Computed values

compound & symmetry & system & method & displacement of H from the lattice site [Å] \\
\hline
AlSb & F$\bar{4}$3m & Sb-site H ($\mathrm{H_{Sb}}$), neutral, H relaxed off-center, resembling a vacancy-interstitial pair & DFT (r2SCAN) & 1.16 \\